First-principles data

1. SrIrNiSb2, thin film exposing the (100) face, about 11 Å thick (on the ordered crystal's own axes), with Ru for the outermost Ir: TM calculated E_gap 0.00 eV
2. MnFe15 [Pm-3m]: PBEsol+DMFT largest paramagnetic-state d-shell local moment at long times 2.817 μ_B, largest instantaneous d-shell moment m_inst 3.207 μ_B
3. Mg4YPt5 [P4/mmm], (110) face, 9.4 Å film: DFT (r2SCAN) electron work function 4.01 eV
4. Mg3Y3IrCuZn [P3]: HISS D(E) averaged from about 0.4 eV below to about 0.4 eV above E_F 0.644 states/eV per atom